Within r²SCAN, Ta in place of Al at the Σ = 9 (221) symmetric tilt grain boundary (tilt axis [1$\bar{1}$0]) in CsCl-type NiAl (area per solute atom of 0.74 nm²) (remark: not checked against measurements) is found to have a ΔE$_{seg}$ for the lowest-energy segregation site, bulk NiAl substitutional reference (negative = attractive) of -0.79 eV. Within r²SCAN, an atom of titanium replacing aluminum at the coincidence interface joining the (110) face of NiAl to the (0001) face of ruthenium (substitution at the Al site under greatest compression, one solute per 0.93 nm², 8:15 surface-cell ratio, relative rotation 30°, Ru under -0.2% and -2.2% strain) (remark: not checked against measurements; an idealized interface, with no sites tried inside the Ru) is found to have an energy change on moving the solute from a substitutional site in bulk NiAl to the segregation site of -0.03 eV.